Simulation summary

We ran r2SCAN on monoclinic ordered ZnSe$_{0.25}$Te$_{0.5}$S$_{0.25}$ (Cm, no. 8) and found that its calculated band gap is 1.43 eV. When a (101)-oriented tetragonal PtAl$_{4}$Ge surface (P4/mmm, no. 123) (slab thickness = 13.8 Å) is calculated with HISS+SOC, the calculated band gap is 0.00 eV. When the (010) surface of sigma-Ni2P2O7 (P21/c) (9.8 Å film) is calculated with PBEsol (remark: not the ground state), the calculated band gap is 0.48 eV. We ran SG4 on a (010)-oriented monoclinic Sr$_{2}$N$_{2}$F surface (C2/c, no. 15) (slab thickness = 8.4 Å) and found that its calculated band gap is 0.00 eV. When a thin film exposing the (010) face of HfIn$_{2}$ (approximately 14 Å thick) is calculated with HSE06, the calculated band gap is 0.00 eV. We ran PBEsol on a (100)-oriented tetragonal LaRhPdSbAs surface (P4/nmm, no. 129) (slab thickness = 4.5 Å) and found that its calculated band gap is 0.00 eV. We ran HSE06 on a thin film exposing the (100) face of FeCo$_{2}$Pt (around 7 angstroms thick, outermost iron swapped out for ruthenium) and found that its calculated band gap is 0.00 eV. When Cu2GaAsSe4 (I-42m) is calculated with N12-SX, the calculated band gap is 0.52 eV. We ran PBE0 on monoclinic PbSnSe$_{2}$ (P2$_{1}$/m, no. 11) and found that its calculated band gap is 1.57 eV. When the (101) surface of RbSrCl2Br (P4/mbm) (7.0 Å film) is calculated with GW (G0W0@r2SCAN) (remark: doubtful: the cells may differ in a second way, such as a distortion that only some of them made, so their differences needn't come from the stated change), the calculated band gap is 7.62 eV. When the (110) surface of MgHf3N (Cmcm) (9.4 Å film) is calculated with HSE06, the calculated band gap is 0.00 eV. We ran HSE06 on orthorhombic Cd$_{2}$MgO$_{3}$ (Cmc2$_{1}$, no. 36) and found that its calculated band gap is 2.28 eV.